crystal; space group; case; theory; result
In2S2Te; I41md; O substituting for S, 1 of 12 replaced; PBEsol; substitution energy E_sub -1.30 eV
As3CuGe2(100) surface; Imm2; d_slab = 7.9 Å; PET-OMat-S (machine-learned potential); surface energy 0.55 J m⁻²
C4HgMnN4S4; I-4; As substituting for S, 1 of 8 replaced; PBEsol; "cell spin magnetic moment 11 μ_B; largest on-site spin moment 3.857 μ_B"
Hg6MgTe7; Cm; neutral Hg interstitial, 42-atom simulation cell, with respect to the elemental phases; PBEsol; formation enthalpy 1.20 eV
CdC4N2H4Cl2(100) surface; C2/m; d_slab = 17.3 Å; r2SCAN; electron affinity χ 4.01 eV
B2LaNi8Zr; P6/mmm; -; r2SCAN; DOS near EF (about ±0.4 eV) 0.573 states/eV per atom
Co2Si2Zr; I4/mmm; Zn substituting for Zr, 1 of 5 replaced; PET-MAD-S 1.6 (machine-learned potential); substitution energy E_sub 3.78 eV
Zn8S5Te3; Cm; -; PBEsol; formation enthalpy -0.61 eV per atom